Computed values

Crystal & System & Functional & Remark & Result \\
\hline
Si-O bond breaking by H3PO4(aq) plus H3O⁺(aq) in SiO2 modeled as a Si(OH)3-OSiH3 cluster & 3 further explicit waters, etchant at 1 mol/L, its parts already together, associative path & ωB97M-V/SMD//B3LYP-D4 & this method missed its lab check & electronic energy of TS1 (Si–O bond formation and 2 H transfers) relative to the separated reactants -7.5 kJ/mol; electronic energy of formation of the first intermediate (adduct) from the isolated reactants -29.2 kJ/mol; ΔE(TS2, H transfer) relative to separated reactants -5.8 kJ/mol; electronic energy change on forming the second intermediate (an adduct) from the isolated reactants -12.8 kJ/mol; Eel(TS3, Si–O breaking and H transfer) − Eel(separated reactants) 4.3 kJ/mol \\
Ge-Ge bond cleavage in Ge(OH)F2-GeH3 (a cluster model of germanium) by HF2⁻ in aqueous solution & 3 further explicit waters, etchant at 1 mol/L, associative path & ωB97M-V/SMD//B3LYP-D4 & this method missed its lab check; no saddle was found, so a constrained structure stands in for it & Eel(TS1, Ge-F formation) − Eel(separated reactants) -34.8 kJ/mol \\
the aqueous cleavage of the Ge-Ge bond of Ge(OGeH3)2(GeH3)-GeH3 (a cluster model of germanium under its native oxide) by HF2⁻ & 3 further explicit waters, etchant at 1 mol/L, direct path with no adduct & ωB97M-V/SMD//B3LYP-D4 & this method missed its lab check; no saddle was found, so a constrained structure stands in for it & electronic energy of the first transition state relative to the separated reactants (Ge-F forms and Ge-Ge breaks) 48.0 kJ/mol \\
aqueous cleavage of the Si-C bond of SiF3-C≡CH (a cluster model of a low-k film, as made or after a plasma) by water & 3 further explicit waters, in pure water, associative path & ωB97M-V/SMD//B3LYP-D4 & this method missed its lab check; no saddle was found, so a constrained structure stands in for it & Eel(TS1, Si-O formation) − Eel(separated reactants) -20.1 kJ/mol \\
aqueous cleavage of the Si-Si bond of SiF-Si at a corner of a ten-atom cage cut from silicon and capped with H, as on a (111) face (a cluster model of silicon) by acid hydrolysis with H3O⁺ & 3 further explicit waters, etchant at 1 mol/L, associative path & ωB97M-V/SMD//B3LYP-D4 & this method missed its lab check; probably too high, as the hydronium must stay beside the bond & relative electronic energy of TS1 (Si–O formation and H transfer, separated reactants set to zero) 51.7 kJ/mol; electronic energy of formation of the first intermediate (adduct) from the isolated reactants 44.4 kJ/mol; INT2 electronic energy relative to infinitely separated reactants (bond broken, new substituent on the central atom) 102.4 kJ/mol; E(TS3) − E(separated reactants) for the step with 2 H transfers 105.3 kJ/mol; electronic energy change from the isolated reactants to the product complex -87.0 kJ/mol \\
Sc-O bond breaking by HF(aq) plus H3O⁺(aq) in Sc2O3 modeled as a Sc(OH)2(H2O)-OSc(OH)2(H2O) cluster & 3 further explicit waters, etchant at 1 mol/L, its parts already together, a path on which the metal first binds the new group & ωB97M-V/SMD//B3LYP-D4 & this method missed its lab check; includes the metal's uptake of water; the metal may hold too few waters; forms with a further bridge, which can be much lower, were left out & Eel(TS1, Sc-F formation) − Eel(separated reactants) -246.8 kJ/mol \\